La2CuAu3 (Fmmm) / DFT-r2SCAN / La 5d contribution to N(E_F) in states per eV per La atom 1.07 / La 4f contribution to N(E_F) in states per eV per La atom 0.14 / Cu 3d contribution to N(E_F) in states per eV per Cu atom 0.071 / Au 5d contribution to N(E_F) in states per eV per Au atom 0.058
Sc2TiAlN (P4/mmm) / DFT-r2SCAN / compression modulus 126 GPa
Na4OsO5 (I4) / DFT-r2SCAN / calculated smallest direct band-gap energy E_g,dir 0.42 eV / calculated energy gap including spin-orbit interaction 0.22 eV
MnAmSe3 (Cmcm) / DFT-r2SCAN / local magnetic moment on Mn 3.90 μB / local magnetic moment on Am 6.16 μB
Se (C2/m) / r²SCAN+rVV10 / mean Se Bader volume 25.5 Å3
Ce2Hf2O5Se2 (I4/mmm) / DFT-r2SCAN / m_e* in the ab plane 0.84 m_e
C12H16CoN2O6 (C2/c) / r²SCAN+rVV10 / atomic volume 9 Å3/atom
SrCa4Cu2N4 (P4/ncc) / DFT-r2SCAN / minimum Cu–N interatomic distance 1.85 Å / minimum Ca–N interatomic distance 2.40 Å / minimum Sr–N interatomic distance 2.74 Å
RaCe2Mn2O7 (I4/mmm) / r²SCAN+U / σ_abs/V for a small spherical nanoparticle in water at λ = 400–700 nm 8.1 μm²/μm³ / σ_abs/V for a small spherical nanoparticle in water at λ = 700–1350 nm 16 μm²/μm³
RbBeTiSe3 (P21/m) / DFT-HSE06 / calculated smallest direct band-gap energy E_g,dir 1.11 eV
C10H10Cd2N4O10 (P21/c) / r²SCAN+rVV10 / minimum Cd–N interatomic distance 2.26 Å
Tl6PuO12 (R-3) / DFT-r2SCAN / local magnetic moment on Pu 1.30 μB
Na3US4 (P2/c) / DFT-r2SCAN / calculated VBM–CBM gap 1.2 eV
Y6SbP2S3 (C2/m) / DFT-r2SCAN / V_zz(Sb) 1.32 ×10²¹ V/m² / Sb-site field-gradient asymmetry parameter 0.64 / Sb quadrupolar coupling magnitude 17.4 MHz / highest ν_NQR(Sb) 4.88 MHz / V_zz(P) 0.72 ×10²¹ V/m² / P-site field-gradient asymmetry parameter 0.23
La2Mn2Se5 (Ima2) / r²SCAN+rVV10 shifted to the HSE06 gap / n_∞ 2.70 / high-frequency dielectric constant 7.26 / RI at 589 nm 3.10 / zero-frequency electronic birefringence Δn(0) 0.094 / birefringence value (Δn) at λ = 589 nm 0.226 / direct absorption onset at α = 1 μm⁻¹ 1.97 eV
NbV5Cr6 (Immm) / DFT-r2SCAN / mean Nb Bader volume 15.8 Å3 / mean V Bader volume 11.7 Å3 / mean Cr Bader volume 14.1 Å3
K2Dy4Cu4Se9 (C2/m) / DFT-r2SCAN / splitting of the top two valence bands 0.04 eV
LiMgBeH5 (C2/c) / DFT-r2SCAN / electron effective mass at 8° from [10−1] 0.38 m_e / effective electron mass in the b direction 0.43 m_e / electron effective mass at 6° from [101] 0.99 m_e
C5H6OS (P212121) / r²SCAN + spin-orbit coupling / band gap E_g including spin-orbit coupling (r2SCAN) 3.69 eV
Ti4InAsN2 (P-6m2) / DFT-r2SCAN / L* 77 / a* (CIELAB colour) 3 / b* coordinate in CIELAB colour space 0.00 / CIELAB chroma C* 3
HfNiGa (P-62m) / DFT-r2SCAN / D(E_F) with spin-orbit interaction 0.26 per eV per atom
Sr2MnCrCmO7 (I4mm) / DFT-HSE06 / largest absolute value of the integrated magnetization in a Cm atomic sphere 6.67 μB / maximum magnitude of the atomic-sphere moment μ(Mn) 2.84 μB / maximum magnitude of the atomic-sphere moment μ(Cr) 2.20 μB
Nb4SiC2 (Cmcm) / DFT-r2SCAN / (ρλ)_max (worst transport axis) 26.2 ×10⁻¹⁶ Ω m²
Ag7Te3Se (Cm) / r²SCAN+rVV10 / (ρλ)_max (worst transport axis) 48.4 ×10⁻¹⁶ Ω m²